Calculated properties

r²SCAN+rVV10 predicts that Ba2Ag2Se3 in C2/m has a mass per unit volume of 6.15 g/cm3, an energy relative to the most stable decomposition products of 24 meV/atom and an atomisation energy per atom of 4.11 eV atom⁻¹.
r²SCAN predicts that rhombohedral MgPt$_3$Ga$_3$ in #148 has a mass per unit volume of 11.93 g/cm3, an energy relative to the most stable decomposition products of 25 meV/atom, an atomisation energy per atom of 4.61 eV atom⁻¹ and a DOS at E$_F$ of 0.26 per eV per atom.
PBEsol gives rhombohedral Sc$_2$CuAl$_3$ in #166 a mass per unit volume of 3.86 g/cm3, an energy relative to the most stable decomposition products of -4 meV/atom and a DOS at E$_F$ of 0.76 per eV per atom.
r²SCAN gives chalcopyrite BeGeAs$_2$ a mass per unit volume of 4.85 g/cm3, an energy relative to the most stable decomposition products of -65 meV/atom and an atomisation energy per atom of 3.59 eV atom⁻¹.